Simulation summary

Q: What does r2SCAN with semicore states give for an O atom (bonded to 2 Ga and 1 Zn at 1.85 to 1.93 Å) in a-InGaZnO4 at a low density of 4.75 g/cm³ (pristine structure from quench run 1) (remark: such values missed their lab check; a learned potential made the glass)?
A: The electric quadrupole coupling constant C_Q of the O-17 nucleus is 4.51 MHz.